harmonic transition-state theory on r²SCAN+rVV10//rev-vdW-DF2 gives the reaction Rh(Cp)* + O* → Rh(cyclo[CCHCHCHCH])* + OH* on Rh(100) (remark: the same calculation in rev-vdW-DF2 missed its lab check on barriers; an adsorbate's ring lies on the surface, and has nearly left its metal) a log10 of the reverse rate coefficient in s⁻¹ per surface site at 300 °C, for unit coverages of the reacting species of -2.0.
harmonic transition-state theory on rev-vdW-DF2 gives scission of SiH<sub>3</sub>CH<sub>3</sub>* into CH<sub>3</sub>* and SiH<sub>3</sub>* on Si-terminated MoSi<sub>2</sub> (112) in its tetragonal form, precovered with 8.1 Cl atoms per nm² (slab area 1.24 × 10⁻¹⁴ cm² per cell) (remark: this method missed its lab check on clean surfaces' barriers; the surface itself rearranges; the layer rearranges into a higher form than its reference, and a lower one may exist; the layer has a lower arrangement that the search missed; may include a further rebuilding of the surface) a log10 of the reverse rate coefficient in s⁻¹ per surface site at 300 °C, for unit coverages of the reacting species of -1.5.